Simulation summary

[r²SCAN-D4//ωB97X-D3(BJ)] gas-phase reaction RuCp2 + SiCl(OSiH3)3 → RuCpCl + Si(OSiH3)3(cyclo[CHCHCHCHCH]), second reactant: a molecular model of a chloride; surface modeled: silica (remark: not checked against measurements; the saddle lies below the separated products): enthalpy barrier at 298 K with respect to the free reactants on the singlet potential energy surface = 206.3 kJ/mol